Computed values

[DFT (r2SCAN)] amorphous oxide with a metal composition of In:Ga:Zn = 1:3:6, O atom (of a hydroxyl; neighbours Zn at 2.02 Å (which has 4 O), Ga at 2.10 Å (5 O), Zn at 2.28 Å (3 O); H at 0.967 Å; 0.97 Å from the defect) at interstitial H (charge -1; as a hydroxyl; nearest metals Zn at 2.3 Å, Zn at 2.5 Å, Ga at 2.6 Å, Ga at 2.6 Å and Zn at 2.7 Å) (remark: not checked against measurements; a learned potential made the glass; it may ionize in a larger cell; metals trap two of the electrons, and in HSE06 such forms are almost never as stable as charge +1; without the cell's charged background, about 0.2 eV higher per unit of positive charge; with the core hole its sign may differ): O 1s binding energy shift in the initial-state approximation, relative to the O mean in the pristine film = 0.55 eV, O 1s binding energy shift without final-state effects, relative to the same atom in the absence of the defect = 0.72 eV
[DFT (r2SCAN)] amorphous In-Ga-O with In:Ga = 1:5, O atom (bonded to 3 Ga; 2.76 Å from the defect) at an O vacancy holding one H (charge +1; as H on metal; the missing O was bonded to 4 Ga; nearest metals Ga at 1.9 Å, Ga at 2.1 Å, Ga at 2.5 Å, Ga at 2.7 Å and Ga at 3.0 Å) (remark: not checked against measurements; a learned potential made the glass; the structure isn't a minimum in HSE06; includes a lasting rearrangement of the glass; without the cell's charged background, about 0.2 eV higher per unit of positive charge; with the core hole its sign may differ): O 1s binding energy shift in the initial-state approximation, relative to the O mean in the pristine film = 0.57 eV, O 1s binding energy shift without final-state effects, relative to the same atom in the absence of the defect = 0.04 eV
[DFT (r2SCAN)] low-density a-InGaZnO4 (ρ = 5.24 g/cm³), O atom (bonded to 2 In, 1 Ga and 1 Zn; 2.93 Å from the defect) at an O vacancy (charge +2; the missing O was bonded to 1 In, 1 Ga and 1 Zn; nearest metals Ga at 2.4 Å, In at 2.5 Å, Zn at 2.6 Å, Ga at 2.8 Å and Zn at 3.3 Å) (remark: not checked against measurements; a learned potential made the glass; without the cell's charged background, about 0.2 eV higher per unit of positive charge; with the core hole its sign may differ): O 1s binding energy shift in the initial-state approximation, relative to the O mean in the pristine film = 0.38 eV, O 1s binding energy shift without final-state effects, relative to the same atom in the absence of the defect = 0.40 eV
[DFT (r2SCAN)] amorphous Ga-Zn oxide (Ga:Zn = 1:2), O atom (bonded to 4 Zn; 3.56 Å from the defect) at interstitial H (charge -1; as a hydroxyl; nearest metals Zn at 2.4 Å, Zn at 2.5 Å, Ga at 2.6 Å, Zn at 2.7 Å and Ga at 3.2 Å) (remark: not checked against measurements; a learned potential made the glass; the structure isn't a minimum in HSE06; metals trap two of the electrons, and in HSE06 such forms are almost never as stable as charge +1; includes a lasting rearrangement of the glass; without the cell's charged background, about 0.2 eV higher per unit of positive charge; with the core hole its sign may differ): O 1s binding energy shift in the initial-state approximation, relative to the O mean in the pristine film = -0.08 eV, O 1s binding energy shift without final-state effects, relative to the same atom in the absence of the defect = 0.51 eV
[DFT (r2SCAN)] amorphous In-Ga-Zn oxide (In:Ga:Zn = 2:3:1), O atom (bonded to 2 In and 1 Ga; 3.23 Å from the defect) at an O vacancy (charge 0; the missing O was bonded to 3 In; nearest metals In at 1.8 Å, In at 2.0 Å, In at 2.5 Å, Zn at 3.4 Å and Ga at 3.5 Å) (remark: not checked against measurements; a learned potential made the glass; with the core hole its sign may differ): O 1s binding energy shift in the initial-state approximation, relative to the O mean in the pristine film = -0.05 eV, O 1s binding energy shift without final-state effects, relative to the same atom in the absence of the defect = 0.12 eV
[DFT (r2SCAN)] amorphous In-Ga-O with In:Ga = 2:1, O atom (bonded to 3 In; 3.14 Å from the defect) at an O vacancy holding one H (charge +1; as H on metal; the missing O was bonded to 4 In; nearest metals In at 2.1 Å, In at 2.1 Å, In at 2.4 Å, In at 2.5 Å and Ga at 3.4 Å) (remark: not checked against measurements; a learned potential made the glass; without the cell's charged background, about 0.2 eV higher per unit of positive charge; with the core hole its sign may differ): O 1s binding energy shift in the initial-state approximation, relative to the O mean in the pristine film = -0.06 eV, O 1s binding energy shift without final-state effects, relative to the same atom in the absence of the defect = 0.04 eV
[DFT (r2SCAN)] amorphous In-Zn-O with In:Zn = 1:5, O atom (bonded to 4 Zn; 3.62 Å from the defect) at an O vacancy holding two H (charge 0; as two H on metals; the missing O was bonded to 4 Zn; nearest metals Zn at 1.9 Å, Zn at 1.9 Å, Zn at 2.3 Å, Zn at 2.4 Å and Zn at 3.1 Å) (remark: not checked against measurements; a learned potential made the glass; with the core hole its sign may differ): O 1s binding energy shift in the initial-state approximation, relative to the O mean in the pristine film = -0.27 eV, O 1s binding energy shift without final-state effects, relative to the same atom in the absence of the defect = -0.27 eV
[DFT (r2SCAN)] glassy Ga2O3, O atom (bonded to 3 Ga; 2.83 Å from the defect) at an O vacancy (charge +2; the missing O was bonded to 3 Ga; nearest metals Ga at 2.2 Å, Ga at 2.5 Å, Ga at 2.5 Å, Ga at 3.0 Å and Ga at 3.6 Å) (remark: not checked against measurements; a learned potential made the glass; without the cell's charged background, about 0.2 eV higher per unit of positive charge; with the core hole its sign may differ): O 1s binding energy shift in the initial-state approximation, relative to the O mean in the pristine film = -0.08 eV, O 1s binding energy shift without final-state effects, relative to the same atom in the absence of the defect = 0.07 eV
[DFT (r2SCAN)] amorphous In-Ga-Zn oxide (In:Ga:Zn = 2:1:3), O atom (bonded to 1 In and 3 Zn; to 1 In and 2 Zn without the defect; 3.05 Å from the defect) at interstitial H (charge -1; as H on metal; nearest metals Zn at 1.5 Å, Zn at 1.8 Å, Zn at 1.9 Å, Zn at 2.9 Å and Zn at 3.4 Å) (remark: not checked against measurements; a learned potential made the glass; usually not the lowest form at this charge; includes a lasting rearrangement of the glass; without the cell's charged background, about 0.2 eV higher per unit of positive charge; with the core hole its sign may differ): O 1s binding energy shift in the initial-state approximation, relative to the O mean in the pristine film = 0.21 eV, O 1s binding energy shift without final-state effects, relative to the same atom in the absence of the defect = 0.41 eV
[DFT (r2SCAN)] amorphous Ga-Zn-O with Ga:Zn = 2:1, O atom (bonded to 3 Ga; 3.51 Å from the defect) at an O vacancy holding one H (charge -1; as H on metal; the missing O was bonded to 2 Ga and 2 Zn; nearest metals Ga at 1.8 Å, Zn at 2.1 Å, Zn at 2.1 Å, Ga at 2.4 Å and Ga at 3.3 Å) (remark: not checked against measurements; a learned potential made the glass; metals trap two of the electrons; includes a lasting rearrangement of the glass; without the cell's charged background, about 0.2 eV higher per unit of positive charge; with the core hole its sign may differ): O 1s binding energy shift in the initial-state approximation, relative to the O mean in the pristine film = 0.33 eV, O 1s binding energy shift without final-state effects, relative to the same atom in the absence of the defect = -0.08 eV
[DFT (r2SCAN)] amorphous In-Ga-O with In:Ga = 1:1, O atom (bonded to 2 In and 2 Ga; 2.85 Å from the defect) at an O vacancy (charge 0; the missing O was bonded to 3 In and 1 Ga; nearest metals Ga at 1.5 Å, In at 2.0 Å, In at 2.4 Å, In at 2.5 Å and Ga at 3.5 Å) (remark: not checked against measurements; a learned potential made the glass; with the core hole its sign may differ): O 1s binding energy shift in the initial-state approximation, relative to the O mean in the pristine film = -0.04 eV, O 1s binding energy shift without final-state effects, relative to the same atom in the absence of the defect = -0.12 eV
[DFT (r2SCAN)] amorphous In-Ga-Zn oxide (In:Ga:Zn = 10:1:1), O atom (bonded to 3 In; 3.05 Å from the defect) at an O vacancy holding one H (charge -1; as H on metal; the missing O was bonded to 3 In and 1 Ga; nearest metals In at 1.8 Å, Ga at 1.9 Å, In at 2.4 Å, In at 2.8 Å and In at 3.4 Å) (remark: not checked against measurements; a learned potential made the glass; it may ionize in a larger cell; metals trap two of the electrons, and in HSE06 such forms are almost never as stable as charge +1; without the cell's charged background, about 0.2 eV higher per unit of positive charge; with the core hole its sign may differ): O 1s binding energy shift in the initial-state approximation, relative to the O mean in the pristine film = 0.09 eV, O 1s binding energy shift without final-state effects, relative to the same atom in the absence of the defect = 0.00 eV